Compound & Case & Functional & Remark & Result \\
\hline
clean (0001) surface of cobalt & surface Co atom (bonded to 9 Co, and to Mg of the adsorbate; level with the adsorbate-free surface's top heavy atom; one of 3 alike) beside reacted MgCp2 (split into C5H5Mg (on Co) and C5H5 (on Co)), coverage 1.19 × 10¹⁴ cm⁻² & r²SCAN ΔSCF on r²SCAN+rVV10 geometries & its lab check passed, but had no case like this; other products may be lower; about the mean of a spin-split line & Co 2p3/2 core-level shift with respect to the substrate line -0.05 eV; initial-state contribution to the Co 2p3/2 core-level shift relative to the substrate peak -0.09 eV; core-hole screening contribution to the Co 2p3/2 BE shift relative to the substrate signal 0.04 eV \\
bare CoSi2(111), ending in a Si-Co-Si trilayer & surface Co atom (bonded to 7 Si, and to Zr of the adsorbate; 0.4 Å below the adsorbate-free surface's top heavy atom) beside intact adsorbed ZrCl4, coverage 0.91 per nm² & PBEsol ΔSCF on r²SCAN+rVV10 geometries & its lab check passed, but had no case like this; at best metastable, as a reacted form is lower & Co 2p3/2 core-level shift with respect to the substrate line 0.13 eV \\